Calculated properties

## Ni3Cu in Imm2
PBEsol+DMFT results
largest lasting moment of a d shell in the paramagnet: 0.313 μB
largest instantaneous moment of a d shell: 1.024 μB
mass enhancement of the quasiparticles: 2.264

## FeCoSi in Pnma
PBEsol+DMFT results
largest lasting moment of a d shell in the paramagnet: 1.098 μB
largest instantaneous moment of a d shell: 1.979 μB
mass enhancement of the quasiparticles: 2.158